Computed values

Compound	Theory	Zero-point energy change on adsorption [eV]	Net Bader charge on the adsorbate [e]	Work function change on adsorption (one adsorbate per 1.11 nm²) [eV]	Highest harmonic wavenumber of the adsorbate [cm-1]
CH₃C(O)CHCCH₂(ads) on Mo(321)	rev-vdW-DF2	-0.02	-1.69	-0.43	3034